Simulation summary

With r2SCAN and HSE06, we obtain for orthorhombic NpNa3O4 (Fmmm, #69) a strongest infrared line of 587 cm-1, a strongest infrared line's intensity of 1150 km/mol, a total infrared intensity of 4831 km/mol and a highest polar longitudinal frequency of 733 cm-1.

With r2SCAN+U, we obtain for NaFePO4 (Pnma) a computed least direct gap of 3.44 eV.

Calculations on rhombohedral LuSF (R-3m, #166) (at 600 K) with r²SCAN yield a lattice thermal conductivity of 2.7 W/(m K), an isotopically pure lattice thermal conductivity of 2.7 W/(m K), a lattice thermal conductivity in 100 nm grains of 2.1 W/(m K), a lattice thermal diffusivity of 1.2 mm²/s, an isochoric heat capacity of 2.20 MJ/(m³ K) and a heat capacity weighted anharmonic linewidth percent of frequency of 7.3.

With r²SCAN, we obtain for monoclinic Nb2O2F3 (C2/c, #15) a mean phonon frequency (Nb) of 258 cm-1, a mean phonon frequency (O) of 436 cm-1 and a mean phonon frequency (F) of 290 cm-1.